First-principles data

We ran HSE06+D3(BJ)//r²SCAN+rVV10 on a 4-atom Bi cluster on Si(100)-(2×1), with one H on each dimer atom (lowest form found, unreacted with the surface) (remark: the same calculation in r2SCAN+rVV10 missed its lab check; rests on an intact structure that is metastable against reacting with the surface) and found that its −E_form per atom of the adsorbed cluster, relative to isolated adatoms (positive = stable) is 1.81 eV. When Mo 5-atom cluster supported on TiN(111) with a complete NH layer occupying the next layer of N sites (best structure from the search, no reaction with the substrate) is calculated with DFT-PBEsol (remark: the same calculation in r2SCAN+rVV10 missed its lab check; rests on an intact structure that is metastable against reacting with the surface; an idealized termination), the −E_form per atom of the adsorbed cluster, relative to isolated adatoms (positive = stable) is 0.70 eV, the E_detach (one atom to an isolated adatom) is 0.44 eV, the energy per atom above the bulk-metal reference is 2.25 eV, the binding energy per atom relative to free atoms (positive = bound) is 4.87 eV and the E_frag (3 + 2 atoms, fragments adsorbed) is 2.25 eV. When Ir_6/SiO2(101) (α-cristobalite, 4.9 NH2 nm⁻²) (best structure from the search, no reaction with the substrate) is calculated with rev-vdW-DF2 (remark: the same calculation in r2SCAN+rVV10 missed its lab check; may include a change of the surface itself; the program warned about an electronic state; the surface is metastable, as it has a lower form), the −E_form per atom of the adsorbed cluster, relative to isolated adatoms (positive = stable) is 1.55 eV, the energy per atom above the bulk-metal reference is 2.94 eV and the binding energy per atom relative to free atoms (positive = bound) is 4.77 eV. When Ni_4/θ-TaN(0001)-Ta (clean surface, Ta-terminated) (best structure from the search, no reaction with the substrate) is calculated with r²SCAN+rVV10 (remark: this method missed its lab check; the program warned about an electronic state; the slab's magnetism may be an artefact), the −E_form per atom of the adsorbed cluster, relative to isolated adatoms (positive = stable) is 0.06 eV, the E_detach (one atom to an isolated adatom) is 0.08 eV, the energy per atom above the bulk-metal reference is -0.17 eV, the binding energy per atom relative to free atoms (positive = bound) is 5.02 eV and the E_frag (2 + 2 atoms, fragments adsorbed) is 0.20 eV.